DFT results

We ran MACE-MPA-0 (machine-learned potential) on CoMg4Ni in C222 and found that its formation energy is -0.05 eV/atom.
We ran PW91 on La3O14YZr4 in R-3m (remark: doubtful: it includes the strain energy of another functional's geometry) and found that its formation energy is -3.62 eV/atom.
We ran LDA on BiCl4Na in C2/m (remark: doubtful: it includes the strain energy of another functional's geometry) and found that its formation energy is -1.40 eV/atom.
We ran PBE on NiAs-type VP in P63/mmc (remark: doubtful: it includes the strain energy of another functional's geometry) and found that its formation energy is -0.82 eV/atom. As measured, it has a formation enthalpy of -255.2 kJ/mol (298 K).
When ordered Zr0.5Ti0.5Se0.5Te1.5 in Pm is calculated with LDA (remark: doubtful: it includes the strain energy of another functional's geometry), the formation energy is -0.91 eV/atom.
We ran PBE on GeAlAsSe in P4/mmm and found that its formation energy is -0.20 eV/atom.
When SnGeSSe in Pmc21 is calculated with LDA, the formation energy is -0.34 eV/atom.
When AgCo2Cu4 in C2/m is calculated with vdW-DF-C09 (remark: doubtful: it includes the strain energy of another functional's geometry), the formation energy is 0.22 eV/atom.
We ran r2SCAN on HgMg4Te5 in I-4 and found that its formation energy is -0.88 eV/atom.
We ran PBE on GeN2Zn in R3m and found that its formation energy is 0.00 eV/atom.
We ran PET-OMAD-S (machine-learned potential) on α-CTa2 and found that its formation energy is -0.65 eV/atom. In the lab, CTa2 (P-3m1) shows a formation enthalpy of -210 kJ/mol (298.15 K).
We ran r²SCAN+SOC on W2MoGeSi5 in Cm (remark: doubtful: it includes the strain energy of another functional's geometry) and found that its formation energy is -0.26 eV/atom.
We ran LDA on Ge3N2O3 in Cmcm (remark: doubtful: it includes the strain energy of another functional's geometry) and found that its formation energy is -1.18 eV/atom.
We ran LDA on Ge2Si in Pmn21 and found that its formation energy is 0.02 eV/atom.
We ran PET-OMat-S+D3(BJ) (machine-learned potential) on Bi4SeS4Te in Cm and found that its formation energy is -0.37 eV/atom.
We ran SevenNet-l3i5+D3(BJ) (machine-learned potential) on O8ScTaTiZr in I-4 and found that its formation energy is -3.16 eV/atom.
We ran r2SCAN on CLi4N3PSi in Amm2 (remark: doubtful: it includes the strain energy of another functional's geometry) and found that its formation energy is -0.44 eV/atom.
We ran SevenNet-l3i5+D3(BJ) (machine-learned potential) on ordered Mg0.25Zn0.75F2 in Immm and found that its formation energy is -2.66 eV/atom.
When CaTe3Zr in Pnma is calculated with PBEsol, the formation energy is -1.09 eV/atom.
When C4Si3W in P3m1 is calculated with PET-MAD-S 1.6 (machine-learned potential), the formation energy is -0.09 eV/atom.
When Al2GaIn2N6Sc in Cm is calculated with PBE, the formation energy is -0.74 eV/atom.
We ran PET-MAD-S 1.6+D3(BJ) (machine-learned potential) on As2Ga2InSb in P3m1 and found that its formation energy is -0.27 eV/atom.
When Sn3S2Se4 in C2/m is calculated with r²SCAN+D3(BJ), the formation energy is -0.49 eV/atom.
We ran rev-vdW-DF2 on a sheet of SnPtSSe3 in Pm (1 layer) and found that its formation energy is -0.31 eV/atom.
When CoPdSi2 in P21 is calculated with PET-OMat-S (machine-learned potential), the formation energy is -0.41 eV/atom.
When C2Ge4PbSi4Sn in Cm is calculated with r2SCAN, the formation energy is 0.42 eV/atom.
When MgZn3S2Se2 in P3m1 is calculated with PET-OMAD-S+D3(BJ) (machine-learned potential), the formation energy is -0.85 eV/atom.
We ran PBEsol on N3Nb2Ta3Zr in Cm and found that its formation energy is -1.16 eV/atom.
When NiTh in Pnma is calculated with PET-OMat-S (machine-learned potential), the formation energy is -0.43 eV/atom.
When Nb2W2S3Se4Te in Cm is calculated with r²SCAN+rVV10 (remark: doubtful: it includes the strain energy of another functional's geometry), the formation energy is -0.82 eV/atom.
We ran PBE on InO3Sc in C2/m and found that its formation energy is -2.49 eV/atom.
We ran LDA on W4Se3Te5 in Pm (remark: doubtful: it includes the strain energy of another functional's geometry) and found that its formation energy is -0.21 eV/atom.